| Crystal | Symmetry | Method | Remark | Result | observed |
|---|---|---|---|---|---|
| B1 zinc oxide | - | r²SCAN | - | crystal density 6.900 g/cm³; cell parameter a 4.279 Å | density 6.91 g/cm³ (rock salt), a = 4.28 Å (rock salt, high-pressure allotrope) |
| Sr₂TiSnO₆ | #123 | PBEsol | - | crystal density 5.752 g/cm³; average nearest-neighbour interatomic distance 2.123 Å; cell parameter a 3.989 Å; lattice constant c 7.943 Å; avg. NN distance at the Sr site (12 neighbors) 2.817 Å | - |
| GaScO₃ | #148 | PBEsol | - | crystal density 5.091 g/cm³; average nearest-neighbour interatomic distance 1.969 Å; cell parameter a 5.160 Å; lattice constant c 13.80 Å; avg. NN distance at the Sc site (6 neighbors) 2.113 Å | - |
| ZrFe₆Si₆ | #191 | PBE | not the ground state | crystal density 6.105 g/cm³; average nearest-neighbour interatomic distance 2.423 Å; cell parameter a 4.901 Å; lattice constant c 7.778 Å; avg. NN distance at the Zr site (20 neighbors) 2.996 Å | - |
| BaCuGaH₆ | #216 | PBEsol | - | crystal density 4.500 g/cm³; average nearest-neighbour interatomic distance 1.911 Å; cell parameter a 7.419 Å | - |
| AsGaS2Te | Imm2 | r²SCAN | - | crystal density 4.037 g/cm³; average nearest-neighbour interatomic distance 2.357 Å; cell parameter a 7.207 Å; lattice parameter b 8.177 Å; lattice constant c 9.392 Å; avg. NN distance at the As site (4 neighbors) 2.557 Å | - |
| LiAgCl₂ | #31 | PBE | - | crystal density 3.204 g/cm³; average nearest-neighbour interatomic distance 2.434 Å; cell parameter a 4.069 Å; lattice parameter b 7.193 Å; lattice constant c 6.576 Å; avg. 1NN shell distance (Cl site) 2.409 Å | - |
| PbTe | Fm-3m | LDA | - | crystal density 8.566 g/cm³; average nearest-neighbour interatomic distance 3.190 Å; cell parameter a 6.379 Å; avg. NN distance at the Pb site (6 neighbors) 3.190 Å | density 8.2379 g/cm³ (single crystal, 303.2 K), a = 6.454 Å (300 K) |